{"compound": "CaZn7O8", "space_group": "No. 156", "method": "vdW-DF-cx", "remark": "doubtful: it includes the strain energy of another functional's geometry", "formation enthalpy [eV atom⁻¹]": -1.79}
{"compound": "La2LiAuIn4", "space_group": "No. 38", "method": "hybrid DFT (HSE06)", "average volume per atom [Å³/atom]": 25.0}
{"compound": "Nb6V7", "space_group": "No. 166", "method": "PET-OMat-S (machine-learned potential)", "formation enthalpy [eV atom⁻¹]": -0.02}
{"compound": "RuTi4Al5", "space_group": "P4/mmm", "method": "DFT (LDA)", "density of states N(E) averaged over approximately EF ± 0.2 eV [states/eV per atom]": 0.851}
{"compound": "Y4BiTe3", "space_group": "Cmmm", "method": "DFT (r2SCAN)", "average volume per atom [Å³/atom]": 29.9}
{"compound": "Y6AsBi3Sb2", "space_group": "No. 5", "system": "uniaxial strain ∥ [100]: +3%", "method": "PET-OMAD-S (machine-learned potential)", "E_strained − E_unstrained [meV per atom]": 5.376, "uniaxial tensile stress (negative in compression) [GPa]": 2.080}
{"compound": "MgCd5Se3Te3", "space_group": "No. 6", "method": "SevenNet-0 (machine-learned potential)", "softest optical mode frequency at q = 0 (negative if unstable) [cm-1]": 28.55}
{"compound": "CaNiCl6", "space_group": "No. 148", "method": "DFT-PBEsol", "remark": "doubtful: two programs disagree under PBEsol", "directional harmonic mean hole mass ⟨1/mh*⟩⁻¹ [mₑ]": 5.632, "Poisson's ratio (Hill)": 0.335}
{"compound": "LuTaO4", "space_group": "No. 36", "method": "DFT (r2SCAN)", "effective mass of electrons [mₑ]": 1.63}
{"compound": "Mg7S5Se2", "space_group": "No. 166", "method": "DFT (r2SCAN)", "effective mass of electrons [mₑ]": 0.34}
{"compound": "WNi5Al4", "space_group": "P4/mmm", "method": "PET-OMat-S (machine-learned potential)", "average volume per atom [Å³/atom]": 12.2}
{"compound": "V2Sn", "space_group": "No. 139", "method": "vdW-DF-C09", "formation enthalpy [eV atom⁻¹]": -0.08}
{"compound": "W3MoCu2Co10", "space_group": "P4/mmm", "method": "PET-OMat-S (machine-learned potential)", "formation enthalpy [eV atom⁻¹]": 0.04}
{"compound": "lacunar spinel Nb4GaS8", "method": "DFT-PBEsol", "density of states N(E) averaged over approximately EF ± 0.4 eV [states/eV per atom]": 0.490}
{"compound": "ordered Sr0.75Ca0.25Se", "space_group": "No. 221", "system": "sheared by +1.12% between the [110] and [001] axes", "method": "DFT-PBEsol", "E_strained − E_unstrained [meV per atom]": 0.243, "shear stress [GPa]": 0.250}
{"compound": "B6NP4As", "space_group": "No. 156", "method": "WC", "remark": "doubtful: the gap is so narrow that the bands may be inverted", "effective mass of electrons [mₑ]": 0.30}
{"compound": "Na6Si2O7", "space_group": "P2/c", "system": "+2% biaxial strain in the (001) plane, other dimensions held", "method": "DD-r²SCANH", "calculated minimum direct energy gap [eV]": 7.371}
{"compound": "TaNbN2", "space_group": "P-3m1", "system": "+1.5% biaxial strain in the (11-20) plane", "method": "r²SCAN+rVV10", "average volume per atom [Å³/atom]": 11.0}
{"compound": "FrKLiAuTe2", "space_group": "No. 156", "method": "PET-MAD-S 1.6 (machine-learned potential)", "C44 [GPa]": 11.14, "Poisson's ratio (Hill)": 0.258, "isotropic aggregate VP [km/s]": 2.700, "transverse acoustic velocity vT in polycrystalline form [km/s]": 1.543, "elastic-constant Debye temperature TD [K]": 156.9}
{"compound": "Ac2HfN2O2", "space_group": "No. 139", "method": "DFT (r2SCAN)", "formation enthalpy [eV atom⁻¹]": -2.67}
{"compound": "Ru7Cu", "space_group": "No. 225", "method": "MACE-MPA-0 (machine-learned potential)", "remark": "without LO-TO splitting", "ω_max(Γ) [cm-1]": 187}
{"compound": "Ba5SrTi4O14", "space_group": "No. 38", "system": "under 3 GPa pressure", "method": "DFT-PBEsol", "remark": "doubtful", "directional harmonic mean hole mass ⟨1/mh*⟩⁻¹ [mₑ]": 1.249}
{"compound": "BaSrAl4S8", "space_group": "No. 21", "system": "-1% equibiaxial strain in (100)", "method": "hybrid DFT (HSE06)", "calculated minimum direct energy gap [eV]": 4.885, "E_strained − E_unstrained [meV per atom]": 1.196, "⟨σ∥⟩ (tension positive) [GPa]": -0.736}
{"compound": "CuZn2Ge", "space_group": "No. 194", "method": "DFT (r2SCAN)", "mass density [g/cm^3]": 7.335, "⟨dNN⟩ [angstrom]": 2.489, "unit cell dimension a [angstrom]": 4.181, "c-axis lattice parameter [angstrom]": 7.982, "mean Cu-site bond distance (CN = 11) [angstrom]": 2.654}
{"compound": "α-cristobalite SiO2", "space_group": "P41212", "method": "MACE-MPA-0 (machine-learned potential)", "energy per atom referenced to the P6222 structure [meV per atom]": -12.18}
{"compound": "BaLa2O4", "space_group": "Fd-3m", "method": "hybrid DFT (HSE06)", "calculated minimum direct energy gap [eV]": 4.890}
{"compound": "In4Ga2Te3Se3", "space_group": "No. 156", "system": "+1.2% equibiaxial strain in (0001)", "method": "PET-MAD-S 1.6+D3(BJ) (machine-learned potential)", "E_strained − E_unstrained [meV per atom]": 2.121, "⟨σ∥⟩ (tension positive) [GPa]": 0.918}
{"compound": "MgIn2SnN4", "space_group": "No. 25", "method": "WC", "density of states N(E) averaged over approximately EF ± 0.2 eV [states/eV per atom]": 0.050}
{"compound": "Ta2SC", "space_group": "P63/mmc", "method": "WC", "calculated electronic band gap [eV]": 0.00}
{"compound": "VMoP2", "space_group": "No. 194", "system": "same cell size and shape as MnMoP2", "method": "LDA (VWN)", "density of states N(E) averaged over approximately EF ± 0.2 eV [states/eV per atom]": 0.600}
{"compound": "Ti4B3C", "space_group": "No. 221", "system": "same cell size and shape as Hf4B3C", "method": "MS2", "density of states N(E) averaged over approximately EF ± 0.2 eV [states/eV per atom]": 0.599}
{"compound": "Cu2ZnGeTe4", "space_group": "Ama2", "method": "mBJ", "calculated electronic band gap [eV]": 0.00}